Calculated properties

- ordered Ge<sub>2.5</sub>Si<sub>0.5</sub>N<sub>4</sub> [F-43m], germanium-site gallium (4-fold site), substitution level 1/10: PBE+D3 total spin moment m<sub>s</sub> of the cell 0.972 μ_B, largest local magnetic moment (spin contribution) 0.121 μ_B
- GeSi<sub>2</sub>N<sub>4</sub> [R3m], nitrogen-site carbon (site 4 of 4), substitution level 1/16: PBE+D3 (remark: doubtful) total spin moment m<sub>s</sub> of the cell 0.376 μ_B, largest local magnetic moment (spin contribution) 0.117 μ_B
- ordered GaSe<sub>0.5</sub>S<sub>0.5</sub>, neutral gallium antisite on the selenium site in a sheet, 32-atom simulation cell: LDA (remark: doubtful) total spin moment m<sub>s</sub> of the cell 0.498 μ_B, largest local magnetic moment (spin contribution) 0.081 μ_B
- CuZn<sub>2</sub>InSe<sub>4</sub> [I-42m], copper-site nickel, substitution level 1/4: GGA-PBE total spin moment m<sub>s</sub> of the cell 1.075 μ_B, largest local magnetic moment (spin contribution) 0.811 μ_B
- Zr<sub>3</sub>S<sub>4</sub>Se<sub>2</sub>, neutral zirconium-site vacancy (site 2 of 2) in a sheet, 27-atom simulation cell: GGA-PBEsol (remark: doubtful: the moment doesn't fit the electron count, so bands are partly filled on this k-mesh) total spin moment m<sub>s</sub> of the cell 1.5 μ_B, largest local magnetic moment (spin contribution) 0.362 μ_B
- Mo<sub>2</sub>SSe<sub>2</sub>Te [P3m1], tellurium-site antimony (site 2 of 2), substitution level 1/6: LDA (remark: doubtful) total spin moment m<sub>s</sub> of the cell 0.000 μ_B, largest local magnetic moment (spin contribution) 0.000 μ_B
- ilmenite-type LiTaO3 [R-3], W substituting for Ta, 25% W: GGA-PBEsol total spin moment m<sub>s</sub> of the cell 1 μ_B, largest local magnetic moment (spin contribution) 0.597 μ_B
- ordered Sn<sub>0.5</sub>Si<sub>0.5</sub>O<sub>2</sub> [C222<sub>1</sub>], neutral silicon-site vacancy, 24-atom simulation cell: PBE+D3 total spin moment m<sub>s</sub> of the cell 4 μ_B, largest local magnetic moment (spin contribution) 0.639 μ_B
- Sb<sub>2</sub>Te<sub>3</sub>, neutral tellurium-site vacancy (6-fold site) in a sheet, 45-atom simulation cell, biaxially strained in-plane by -2%: GGA-PBE (remark: doubtful) total spin moment m<sub>s</sub> of the cell 0.500 μ_B, largest local magnetic moment (spin contribution) 0.031 μ_B
- In2Al3Sb5 [Cm], Pb substituting for In (site 1 of 2), 1 in 6: PBE+D3 (remark: doubtful) total spin moment m<sub>s</sub> of the cell 0.000 μ_B, largest local magnetic moment (spin contribution) 0.000 μ_B
- ordered Sc<sub>0.75</sub>Al<sub>0.25</sub>N [R-3m], aluminum-site cadmium, substitution level 1/4: GGA-PBEsol (remark: doubtful) total spin moment m<sub>s</sub> of the cell 0.001 μ_B, largest local magnetic moment (spin contribution) 0.000 μ_B
- Cd3SSeTe [P3m1], Te-site Sb (Sb_Te), at a (0001) biaxial strain of -1.5% (ordered structure's axes), site fraction 1/4: HSE (remark: doubtful) total spin moment m<sub>s</sub> of the cell 0.001 μ_B, largest local magnetic moment (spin contribution) 0.000 μ_B
- smithsonite (ZnCO3) [R-3c], Sb substituting for Zn, 1 in 8: PBE+D3(BJ) total spin moment m<sub>s</sub> of the cell 1 μ_B, largest local magnetic moment (spin contribution) 0.304 μ_B
- InFe<sub>3</sub>O<sub>6</sub> [R3], indium-site mercury, substitution level 1/4: GGA-PBE total spin moment m<sub>s</sub> of the cell 19 μ_B, largest local magnetic moment (spin contribution) 3.721 μ_B
- MnAlO<sub>3</sub> [P-1], manganese-site zinc, substitution level 1/6: r²SCAN total spin moment m<sub>s</sub> of the cell 3 μ_B, largest local magnetic moment (spin contribution) 3.254 μ_B
- VS2O8 [R3], neutral Li interstitial, 33-atom cell: GGA-PBE total spin moment m<sub>s</sub> of the cell 4 μ_B, largest local magnetic moment (spin contribution) 1.176 μ_B
- SnC [P63mc], neutral Sn vacancy (site 2 of 2), 32-atom cell: GGA-PBEsol (remark: doubtful) total spin moment m<sub>s</sub> of the cell 0.111 μ_B, largest local magnetic moment (spin contribution) 0.177 μ_B
- MnSO4 [Cmcm], neutral S interstitial, 36-atom cell: GGA-PBEsol total spin moment m<sub>s</sub> of the cell 30 μ_B, largest local magnetic moment (spin contribution) 4.429 μ_B
- chalcopyrite BeSiN<sub>2</sub>, nitrogen-site carbon, substitution level 1/16: mBJ total spin moment m<sub>s</sub> of the cell 1 μ_B, largest local magnetic moment (spin contribution) 0.374 μ_B
- ordered Hf<sub>0.5</sub>Zr<sub>0.5</sub>S<sub>2</sub> [P-3m1], neutral hafnium-site vacancy, 36-atom simulation cell: GGA-PBE (remark: doubtful: the moment doesn't fit the electron count, so bands are partly filled on this k-mesh) total spin moment m<sub>s</sub> of the cell 2.261 μ_B, largest local magnetic moment (spin contribution) 0.397 μ_B
- In<sub>5</sub>GaP<sub>4</sub>As<sub>2</sub> [P1], neutral phosphorus-site vacancy (site 2 of 4), 24-atom simulation cell: RPBE (remark: doubtful) total spin moment m<sub>s</sub> of the cell 0.035 μ_B, largest local magnetic moment (spin contribution) 0.006 μ_B
- ZrPtS<sub>2</sub>Se<sub>2</sub>, sulfur-site iodine (next to 1 Pt and 2 Zr) in a sheet, 8.33% I doping: LDA total spin moment m<sub>s</sub> of the cell 0.984 μ_B, largest local magnetic moment (spin contribution) 0.146 μ_B
- wurtzite LiBr, neutral lithium-site vacancy, 36-atom simulation cell: optB88-vdW total spin moment m<sub>s</sub> of the cell 0.998 μ_B, largest local magnetic moment (spin contribution) 0.136 μ_B
- LiAlS<sub>2</sub> [P3m1], neutral aluminum-site vacancy, 36-atom simulation cell: revPBE+D3(BJ) total spin moment m<sub>s</sub> of the cell 0.999 μ_B, largest local magnetic moment (spin contribution) 0.315 μ_B
- Hf<sub>2</sub>GeSiO<sub>8</sub> [C2], hafnium-site tantalum (site 2 of 2), substitution level 1/4: r²SCAN total spin moment m<sub>s</sub> of the cell 1 μ_B, largest local magnetic moment (spin contribution) 0.749 μ_B
- Rb<sub>2</sub>GeS<sub>3</sub> [C2/m], sulfur-site bromine (site 1 of 3), 5.56% Br doping: GGA-PBEsol total spin moment m<sub>s</sub> of the cell 1 μ_B, largest local magnetic moment (spin contribution) 0.161 μ_B
- ordered MoS<sub>0.5</sub>Se<sub>1.5</sub> [P3m1], neutral fluorine in an interstitial position, 24-atom simulation cell: GGA-PBEsol (remark: doubtful) total spin moment m<sub>s</sub> of the cell 0.004 μ_B, largest local magnetic moment (spin contribution) 0.001 μ_B
- ordered Zr<sub>1.5</sub>Hf<sub>1.5</sub>N<sub>4</sub> [Imm2], neutral zirconium-site vacancy (6-fold site), 28-atom simulation cell: BLYP (remark: doubtful) total spin moment m<sub>s</sub> of the cell 1.988 μ_B
- wurtzite AlN [P6<sub>3</sub>mc], neutral interstitial aluminum, 36-atom supercell at +1% (0001) epitaxial strain: r2SCAN+D3(BJ) (remark: doubtful) total spin moment m<sub>s</sub> of the cell 1 μ_B
- HfSiC<sub>2</sub> [P3m1], neutral silicon-site vacancy (site 2 of 3), 36-atom simulation cell: RPBE total spin moment m<sub>s</sub> of the cell 2 μ_B, largest local magnetic moment (spin contribution) 0.585 μ_B
- ordered In<sub>0.5</sub>Ga<sub>0.5</sub>N [P3m1], gallium-site magnesium, substitution level 1/9: LDA (remark: doubtful) total spin moment m<sub>s</sub> of the cell 0.000 μ_B, largest local magnetic moment (spin contribution) 0.000 μ_B
- Zn<sub>6</sub>S<sub>5</sub>Se [Cm], sulfur-site phosphorus (site 1 of 5), substitution level 1/10: LDA (remark: doubtful) total spin moment m<sub>s</sub> of the cell 0.000 μ_B, largest local magnetic moment (spin contribution) 0.000 μ_B